Calculated properties

HfV5 [P-3m1], on the lattice of NbV5
functional: AM05
DOS within ~0.2 eV of EF: 1.560 states/eV per atom

VCuAl2 [P4/mmm]
functional: DFT-LDA
DOS within ~0.2 eV of EF: 0.397 states/eV per atom
avg. Fermi velocity vF: 3.838 10⁵ m/s

MoPt2Au2 [P-3m1], +1% uniaxial strain along [1-100]
functional: vdW-DF3-opt1
DOS within ~0.2 eV of EF: 0.866 states/eV per atom
strain energy: 0.605 meV/atom
σ_uniaxial (tensile > 0): 1.158 GPa

fluorite-type purple gold, -0.5% biaxial strain in the (111) plane
functional: HSEsol+SOC
DOS within ~0.2 eV of EF: 0.254 states/eV per atom
avg. Fermi velocity vF: 11.64 10⁵ m/s
strain energy: 0.299 meV/atom
average of the two in-plane principal stresses (tension taken as positive): -0.705 GPa

Mg5Zn [P-6m2]
functional: r2SCAN meta-GGA
DOS within ~0.2 eV of EF: 0.353 states/eV per atom
orientationally averaged unscreened plasma frequency: 6.699 eV
basal-plane Drude plasma energy ħω_p: 6.520 eV
unscreened plasma frequency along c: 7.045 eV
ρ0λ averaged over transport directions: 12.05 10⁻¹⁶ Ω m²
in-plane ρλ product: 12.46 10⁻¹⁶ Ω m²

ordered TiRh2Si0.5Ge0.5 [Cmmm], -0.75% biaxial strain in the (001) plane
functional: optB88-vdW
DOS within ~0.2 eV of EF: 0.474 states/eV per atom

LaPd2Al [Pmmn]
functional: GGA-PBEsol
remark: doubtful
DOS within ~0.2 eV of EF: 0.524 states/eV per atom

ordered Ba0.5Ca0.5Mg [P4/mmm]
functional: HSE06 hybrid DFT
DOS within ~0.2 eV of EF: 0.743 states/eV per atom
avg. Fermi velocity vF: 4.201 10⁵ m/s

ZnAgCu [P3m1]
functional: DFT-LDA
DOS within ~0.2 eV of EF: 0.254 states/eV per atom
avg. Fermi velocity vF: 11.18 10⁵ m/s

CaFe2Si2 [I4/mmm], -2% uniaxial strain along [100]
functional: HSE12
DOS within ~0.2 eV of EF: 0.321 states/eV per atom
spin polarisation near the Fermi level: -22.26 %
largest atomic spin magnetic moment: 3.181 μB

Sr2CuGa3 [Pmm2]
functional: GGA-PBEsol
DOS within ~0.2 eV of EF: 0.621 states/eV per atom
orientationally averaged unscreened plasma frequency: 4.586 eV
ρ0λ averaged over transport directions: 13.78 10⁻¹⁶ Ω m²

BaPd2P2 [P4/mmm]
functional: r²SCAN-L
DOS within ~0.2 eV of EF: 0.271 states/eV per atom

CaZr2Ru2 [I4/mmm]
functional: HSE06 hybrid DFT
DOS within ~0.2 eV of EF: 0.462 states/eV per atom

RuPt [Pm-3m]
functional: WC
DOS within ~0.2 eV of EF: 1.446 states/eV per atom
avg. Fermi velocity vF: 3.931 10⁵ m/s

Nb5Cr [Cmmm]
functional: optB86b-vdW
DOS within ~0.2 eV of EF: 1.304 states/eV per atom

Nb3Mo3IrAl [R3]
functional: HSE06 hybrid DFT
remark: doubtful: the average over energy may be far from the value at the Fermi level itself, and can even change the other way
DOS within ~0.2 eV of EF: 0.857 states/eV per atom